Simulation summary

Formula; Space group; Theory; Volume [Å^3/atom]
Ho2SnI2; R-3m; r²SCAN+rVV10; 34.5